DFT results

crystal & case & method & remark & E(0/-1) − E$_{V}$, with E$_{V}$ of amorphous Si$_{3}$N$_{4}$ [eV] & trap depth below the conduction band of amorphous Si$_{3}$N$_{4}$, 0/-1 transition [eV] & E(0/-1) − E$_{V}$, with E$_{V}$ of amorphous SiO$_{2}$ [eV] & trap depth below the conduction band of amorphous SiO$_{2}$, 0/-1 transition [eV] \\
\hline
interstitial Cu near the interface of SiO2 on Si3N4 & 0.5 Å into the amorphous SiO2 from interface 2, bonded to 2 N + 2 O at charge +2, bonded to 1 N + 1 O + 2 Si at charge -1 & HSE06 hybrid DFT & one site in one model; a metastable level; not converged with the cell's size; this method missed its lab check & 2.86 & 1.58 & 5.20 & 2.28 \\